Calculated properties

Task: estimate the HSE result for the (001) cubic B12Pu surface (Fm-3m, No. 225) (11.1 Å film).
Answer: density of electronic states g(E) within roughly 0.2 eV on either side of the Fermi level 0.130 states/eV per atom, spin polarisation in the vicinity of the Fermi level -16.33 % and largest single-site spin moment (m_max) 4.467 μ_B

Task: estimate the v2-sregTM result for the (110) surface of CaLa2Zn (P4mm) (5.2 Å film).
Answer: density of electronic states g(E) within roughly 0.2 eV on either side of the Fermi level 1.289 states/eV per atom

Q: What does HSE give for the (100) tetragonal IrZn8 surface (I4/mmm, No. 139) (12.2 Å film) (remark: doubtful)?
A: The density of electronic states g(E) within roughly 0.2 eV on either side of the Fermi level is 0.272 states/eV per atom.

Task: estimate the HSE result for a (110) film of ZrTaC (about 9 Å thick (on the ordered crystal's own axes), with Si for the outermost C).
Answer: density of electronic states g(E) within roughly 0.2 eV on either side of the Fermi level 0.491 states/eV per atom

Task: estimate the r2SCAN+SOC result for the (010) surface of La6PtSe5 (C2/m) (12.8 Å film).
Answer: density of electronic states g(E) within roughly 0.2 eV on either side of the Fermi level 0.627 states/eV per atom

Q: What does r²SCAN give for the (11-20) surface of RuCo2Ni (P-6m2) (5.1 Å film)?
A: The density of electronic states g(E) within roughly 0.2 eV on either side of the Fermi level is 1.015 states/eV per atom, the spin polarisation in the vicinity of the Fermi level is -27.69 % and the largest single-site spin moment (m_max) is 2.154 μ_B.

Q: What does r²SCAN give for tetragonal B2CCo2Tm (I4/mmm, No. 139)?
A: The density of electronic states g(E) within roughly 0.2 eV on either side of the Fermi level is 0.960 states/eV per atom, the spin polarisation in the vicinity of the Fermi level is -78.49 % and the largest single-site spin moment (m_max) is 1.682 μ_B.

Task: estimate the r2SCAN+rVV10 result for the (110) surface of Ti2Ni (I4/mmm) (12.6 Å film).
Answer: density of electronic states g(E) within roughly 0.2 eV on either side of the Fermi level 0.908 states/eV per atom

Task: estimate the optB88-vdW result for the (100) tetragonal GaIrZr4 surface (I422, No. 97) (6.6 Å film).
Answer: density of electronic states g(E) within roughly 0.2 eV on either side of the Fermi level 0.996 states/eV per atom

Q: What does GGA-PBEsol give for the (110) monoclinic Al3Ga2O8 surface (C2/m, No. 12) (14.5 Å film)?
A: The density of electronic states g(E) within roughly 0.2 eV on either side of the Fermi level is 0.450 states/eV per atom.

Task: estimate the LDA result for a slab model of the (10-10) surface of GeNi (about 10 Å thick, with Ru for the outermost Ni).
Answer: density of electronic states g(E) within roughly 0.2 eV on either side of the Fermi level 0.703 states/eV per atom

Q: What does GGA-PBEsol give for the (100) tetragonal NbSiY surface (P4/nmm, No. 129) (5.9 Å film)?
A: The density of electronic states g(E) within roughly 0.2 eV on either side of the Fermi level is 1.199 states/eV per atom.

Task: estimate the MS-PBEl result for the (110) tetragonal PPd4Si surface (I41/amd, No. 141) (6.0 Å film) (remark: doubtful).
Answer: density of electronic states g(E) within roughly 0.2 eV on either side of the Fermi level 0.467 states/eV per atom

Q: What does r²SCAN give for the (11-20) hexagonal Co2InNi2Sb surface (P-6m2, No. 187) (4.2 Å film) (remark: not the ground state)?
A: The density of electronic states g(E) within roughly 0.2 eV on either side of the Fermi level is 0.616 states/eV per atom, the spin polarisation in the vicinity of the Fermi level is -28.74 % and the largest single-site spin moment (m_max) is 1.977 μ_B.

Task: estimate the LDA result for orthorhombic Co2Ni3Pd2 (Imm2, No. 44).
Answer: density of electronic states g(E) within roughly 0.2 eV on either side of the Fermi level 1.167 states/eV per atom, spin polarisation in the vicinity of the Fermi level -74.59 % and largest single-site spin moment (m_max) 1.790 μ_B

Q: What does LDA give for the (110) tetragonal Mn2NbZr surface (P4/mmm, No. 123) (8.7 Å film)?
A: The density of electronic states g(E) within roughly 0.2 eV on either side of the Fermi level is 1.056 states/eV per atom, the spin polarisation in the vicinity of the Fermi level is -36.73 % and the largest single-site spin moment (m_max) is 1.716 μ_B.

Task: estimate the vdW-DF2 result for the (100) surface of Ta4FeCo (I422) (12.1 Å film).
Answer: density of electronic states g(E) within roughly 0.2 eV on either side of the Fermi level 1.107 states/eV per atom

Q: What does r²SCAN give for the (101) tetragonal Hf4ScZn5 surface (P4/mmm, No. 123) (9.6 Å film)?
A: The density of electronic states g(E) within roughly 0.2 eV on either side of the Fermi level is 0.838 states/eV per atom.

Task: estimate the r²SCAN result for the (010) orthorhombic Au3Sb2 surface (Ibam, No. 72) (11.3 Å film).
Answer: density of electronic states g(E) within roughly 0.2 eV on either side of the Fermi level 0.420 states/eV per atom

Task: estimate the HSE result for Co2AlGe2 (P-3m1).
Answer: density of electronic states g(E) within roughly 0.2 eV on either side of the Fermi level 0.254 states/eV per atom

Q: What does LDA give for In3Sb2 (P-3m1)?
A: The density of electronic states g(E) within roughly 0.2 eV on either side of the Fermi level is 0.353 states/eV per atom.

Task: estimate the MS0 result for AuCu3-type In3Tm.
Answer: density of electronic states g(E) within roughly 0.2 eV on either side of the Fermi level 2.018 states/eV per atom, Fermi velocity averaged over the Fermi surface 1.970 10⁵ m/s, spin polarisation in the vicinity of the Fermi level -79.15 % and largest single-site spin moment (m_max) 1.451 μ_B

Q: What does HSEsol give for the (11-20) surface of Ca2Zn2SiGe (P-6m2) (6.3 Å film)?
A: The density of electronic states g(E) within roughly 0.2 eV on either side of the Fermi level is 0.221 states/eV per atom.

Q: What does r²SCAN give for the (110) tetragonal GaRu3Ti2 surface (P4/mmm, No. 123) (8.6 Å film)?
A: The density of electronic states g(E) within roughly 0.2 eV on either side of the Fermi level is 0.673 states/eV per atom.